SnSe (Pm-3m) (on the lattice of PbSe) was studied in WC, where its DOS near E$_{F}$ (about ±0.2 eV) equals 0.512 states/eV per atom and its average Fermi velocity equals 6.459 10⁵ m/s.
Within r2SCAN, Mn$_{2}$Cd$_{5}$Ga (Pbam) (on the lattice of Mn2Zn5Ga) is found to have a longitudinal wave velocity of the polycrystalline aggregate of 5.864 km s⁻¹, an isotropic aggregate V$_{S}$ of 2.767 km s⁻¹ and a Debye temperature from elastic constants of 386.3 K.
VPdCoNi (Pmmm) was studied in PBEsol (remark: without LO-TO splitting), where its ω$_{max}$(Γ) equals 262 cm⁻¹.
TiMo$_{2}$S$_{2}$Se$_{4}$ (P3m1) was studied in MS-B86bl (remark: doubtful: it includes the strain energy of another functional's geometry), where its E$_{form}$ equals -0.8 eV per atom.
TaPt$_{2}$Pd (Pmmn) was studied in SevenNet-l3i5 (machine-learned potential), where its E$_{form}$ equals -0.7 eV per atom.
Within PBEsol, a two-dimensional (2D) nanosheet of ZnCl$_{2}$ (+0.75% biaxial strain in its plane) is found to have a lowest zone-centre optic mode frequency (negative when imaginary) of 124.7 cm⁻¹.
Within BEEF-vdW, GaAlSe$_{3}$ (Cmc2$_{1}$) (+2% uniaxial strain along [001], other dimensions held) (remark: doubtful: it relaxed to a cell whose proportions differ from the given one's by over 8%) is found to have an average electron effective mass of 0.20 m_e.
Within PBEsol, Ti$_{6}$Tl$_{2}$O (Fm-3m) is found to have a longitudinal wave velocity of the polycrystalline aggregate of 5.015 km s⁻¹, an isotropic aggregate V$_{S}$ of 2.504 km s⁻¹ and a Debye temperature from elastic constants of 333.3 K.
Within PBEsol, MgCu4Sn (F-43m) (-0.75% uniaxial strain along [001]) is found to have a DOS near E$_{F}$ (about ±0.2 eV) of 0.149 states/eV per atom, an elastic strain energy of 0.383 meV atom⁻¹ and a uniaxial stress (tension positive) of -1.038 GPa.
Y2SeO6 (I-42m) was studied in PBEsol, where its E$_{form}$ equals -2.4 eV per atom.
SrCaSnPbTe4 (P2/m) (+3% uniaxial strain along [010]) was studied in GLLB-SC, where its directionally averaged hole effective mass (harmonic mean) equals 0.379 m_e.
Within r2SCAN, SrV$_{3}$O$_{8}$ (P2$_{1}$/m) is found to have a maximum local spin moment of 0.904 μB.